Calculations on the (11-20) surface plane of Sc$_2$PAs (P6$_3$/mmc, #194) (t$_{film}$ = 9.4 Å) with r²SCAN yield a surface energy of 1.48 J/m2.
Calculations on a neutral missing Ba atom (v$_{\mathrm{Ba}}$) (next to 3 S and 3 Se) in Ba$_4$SSe$_3$ (R-3m, #166) (32-atom supercell) with r²SCAN yield a mean outward shift of the defect site's first shell of neighbours of 0.175 Å and a largest shift of a host atom of 0.202 Å.
With HSE, we obtain for a neutral missing O atom (v$_{\mathrm{O}}$) (3-fold site) in BaScP$_2$O$_8$ (P-3m1, #164) (36-atom supercell, elemental reference states) (remark: doubtful: it includes the strain energy of another functional's geometry) a formation energy of -1.09 eV.
Calculations on Ge replacing Al (Ge$_{\mathrm{Al}}$) (4-fold site) in La$_2$Ag$_4$ZnAl$_3$ (C222, #21) (sublattice concentration 1/9) with r²SCAN yield a density of states within about 0.4 eV of the Fermi level of 0.583 states/eV per atom.
Calculations on CaMn2NP (Cmcm) with r²SCAN yield a net magnetic moment of 1.07 μB/atom.
Calculations on SnSi4C (Imm2) with PET-MAD-S 1.6 (machine-learned potential) yield a bulk modulus of 100 GPa.
Calculations on GaAl$_2$BAs$_4$ (Pmm2, #25) with r²SCAN yield a lattice constant a of 3.835 Å, a lattice constant b of 7.720 Å and a lattice constant c of 5.511 Å.
With r²SCAN+rVV10, we obtain for a neutral missing Ge atom (v$_{\mathrm{Ge}}$) (site 2 of 2) in Zr$_2$Ge (P31m, #157) (27-atom supercell) a density of states within about 0.4 eV of the Fermi level of 0.695 states/eV per atom.
Calculations on the (010) surface plane of Mg$_4$La$_2$PtPd (Amm2, #38) (t$_{film}$ = 6.4 Å) with HSE (remark: doubtful: it includes the strain energy of another functional's geometry) yield a surface energy of 0.98 J/m2.
Calculations on a (10-10) film of Ti6CuTe2 (about 12 Å thick (on the ordered crystal's own axes), with Hf for the outermost Ti) with mBEEF yield a computed band gap of 0.00 eV.
Calculations on P substituting for Mg (site 1 of 2) in β-MgMoO4 (C2/m) (25% P) with PBEsol+SOC yield a net spin moment of the cell of 0.998 μB and a largest orbital moment on one atom, in size of 0.057 μB.
With PBEsol+DMFT, we obtain for a neutral missing Mg atom (v$_{\mathrm{Mg}}$) (5-fold site) in Mg$_3$MnN$_3$ (Cmcm, #63) (28-atom supercell) a largest lasting moment of a d shell in the paramagnet of 2.477 μB and a largest instantaneous moment of a d shell of 2.861 μB.